Computed values

| crystal | symmetry | case | functional | remark | result |
|---|---|---|---|---|---|
| CoPt₄Pd | P4/mmm, #123 | - | PET-OMat-S (machine-learned potential) | - | compression modulus 204 GPa |
| FePSe | P21/c | Te substituting for P, 1 in 12 | WC | doubtful: it includes the strain energy of another functional's geometry | energy of substitution 1.43 eV |
| MnFeGe(010) surface | Pmmn, #59 | 7.5 Å film | DFT (LDA) | - | E_vac − E_F 4.82 eV |
| CaCu₉Cd₂(100) surface | P4/mbm, #127 | 8.3 Å film | r2SCAN+SOC | doubtful: it includes the strain energy of another functional's geometry | specific surface energy 1.43 J/m² |
| Y₈Al(110) surface | I4/mmm, #139 | 22.1 Å film | rMS-RPBEl | doubtful: it includes the strain energy of another functional's geometry | specific surface energy 0.98 J/m² |
| dimagnesium tricarbide (Mg₂C₃) | Pnnm, #58 | (100) face, 13.2 Å film | PET-OMat-S (machine-learned potential) | - | specific surface energy 1.26 J/m² |
| SnGe₁₁ | R3, #146 | antimony substituting for tin (Sb_Sn), 1 in 4 | DFT-PBEsol | - | N(E) within ~0.4 eV of E_F 0.169 states/eV per atom |
| CaMgY₂(110) surface | P4/mmm, #123 | 10.6 Å film | DFT-HSE06 | - | calculated VBM–CBM gap 0.00 eV |
| Fe3Pt2Ni5 | P4/mmm | (110) surface, 3.7 Å film | DFT-r2SCAN | - | calculated VBM–CBM gap 0.00 eV |
| Mg₃CdZn₄S₈ | P3m1, #156 | neutral magnesium vacancy (V_Mg) (site 2 of 3), 64-atom cell | DSH | - | calculated largest energy gap near the Fermi level 2.358 eV; calculated energy separation between the highest filled and lowest empty states 0.691 eV; total spin moment per cell 2 μ_B; largest single-site spin moment (m_max) 0.431 μ_B |
| Ir₂Co₂NiAl₅ | P2/m, #10 | - | DFT-PBEsol | - | average volume per atom 12.3 Å³ per atom |
| Zn₄SSe₂Te(112̄0) surface | R3m, #160 | 10.0 Å film | DFT-HSE06 | - | calculated VBM–CBM gap 2.50 eV |
| Mo2ReSe6 | Cm | sheet, 1 layer | DFT (LDA) | - | calculated VBM–CBM gap 0.00 eV |
| Hf₂Zr₂CN(100) surface | Cmmm, #65 | 11.3 Å film | DFT-PBEsol | - | specific surface energy 2.25 J/m² |
| K₂TlVSe₄(001) surface | I4̄2m, #121 | 15.3 Å film | DFT-PBEsol | - | specific surface energy 0.21 J/m² |
| Ga₂AlAsSb₂ | Pm, #6 | silicon substituting for gallium (Si_Ga) (site 3 of 4), 1 in 8 | r2SCAN+rVV10+SOC | - | calculated energy separation between the highest filled and lowest empty states 0.000 eV |
| TiNbWAl5 | P4/mmm | Ta substituting for W, 1 in 4 | DFT-PBEsol | - | N(E) within ~0.4 eV of E_F 0.526 states/eV per atom |
| In₈Te₃Se₄S | P3m1, #156 | neutral indium vacancy (V_In) (site 3 of 8), 48-atom cell, from the pure elements | r2SCAN+D3(BJ) | - | formation enthalpy 3.29 eV |
| LaCuO3 | R-3c | Hg substituting for Cu, 1 in 8 | DFT-PBEsol | - | N(E) within ~0.4 eV of E_F 0.274 states/eV per atom |
| Ca₂MgPt₇P₃ | I4̄m2, #119 | neutral platinum vacancy (V_Pt) (site 4 of 4), 26-atom cell, from the pure elements | DFT-PBEsol | - | formation enthalpy 1.93 eV |
| Co₄Pd | P3̄m1, #164 | - | DFT (LDA) | - | magnetic moment 1.36 Bohr magnetons per atom |
| Ni₅SiAs | P4/mmm, #123 | - | vdW-DF | - | N(E) within ~0.4 eV of E_F 0.530 states/eV per atom |
| VMo₂NbSe₈ | P6̄m2, #187 | neutral molybdenum vacancy (Vac_Mo), 36-atom cell | rVV10 | - | avg. 1NN radial relaxation around the defect (+ outward, − inward) -0.010 Å; maximum atomic displacement in the host lattice 0.139 Å |
| Na2Li2CaBi2 | R-3m | La substituting for Ca, 25% La | DFT-r2SCAN | - | calculated largest energy gap near the Fermi level 0.918 eV; calculated energy separation between the highest filled and lowest empty states 0.000 eV |